Calculated properties

* Zr3TiN (space group C2/m): r²SCAN (remark: the magnetic order is undecided) magnetic moment 0.00 μB/atom
* Al0.4375In0.5625As/In0.6875Ga0.3125As0.5P0.5 interface, pseudomorphic on InP(001): HSE06 with spin–orbit coupling conduction band offset Ec(second layer) − Ec(first layer) -0.302 eV, valence band offset Ev(first layer) − Ev(second layer) -0.0457 eV, calculated Eg(first layer) 1.29 eV, calculated Eg(second layer) 0.945 eV
* RuSi (100) (P213) on a RuAl2 (111) (Fddd) substrate: r2SCAN+rVV10 with HSE06 band edges valence band offset Ev(film) − Ev(substrate) -0.554 eV, conduction band offset Ec(film) − Ec(substrate) -0.452 eV
* Fmmm Cs2P3(111) on P-6m2 InSe(0001): r2SCAN+rVV10 with HSE06 band edges valence band offset Ev(film) − Ev(substrate) 1.13 eV, conduction band offset Ec(film) − Ec(substrate) 1.42 eV
* PdCoO2 (01-12) (R-3m) on top of Pt3Te4 (0001) (R-3m): r2SCAN+rVV10 work of separation 0.923 J/m², minimum distance across the interface d_min 2.40 Å, work function difference (film minus the substrate) 0.205 eV
* Mo0.25W0.75Te2 on HfS2: r2SCAN+rVV10 (remark: unreliable, as it has next to no gap) interfacial binding energy (Eb) 15.8 meV/Å^2, interlayer distance 3.59 Å, interfacial dipole -0.166 eV
* LaYO3 (100) (Pnma) on top of InP (110) (F-43m): r2SCAN+rVV10 work of separation 1.37 J/m², minimum distance across the interface d_min 2.12 Å, interfacial dipole -0.845 eV
* NbN (100) (Fm-3m) on top of SrO (100) (Fm-3m): r2SCAN+rVV10 minimum distance across the interface d_min 2.38 Å, interfacial dipole 1.69 eV